Computed values

DFT (r2SCAN) predicts that Rb(O2)2 [Cmce] has an ε2 at 0.5 eV excluding the intraband (Drude) term of 1.7, an ε2 at 0.75 eV excluding the intraband (Drude) term of 1.8, an ε2 at 1 eV excluding the intraband (Drude) term of 0.52, an ε2 at 1.25 eV excluding the intraband (Drude) term of 0.05, an ε2 at 1.5 eV excluding the intraband (Drude) term of 0.01 and an ε2 at 2 eV excluding the intraband (Drude) term of 0.00.
DFT (r2SCAN) predicts that N4SrZr3 [P63/mmc, #194] has an ε2 at 3 eV excluding the intraband (Drude) term of 1.8 and an ε2 at 5 eV excluding the intraband (Drude) term of 5.4.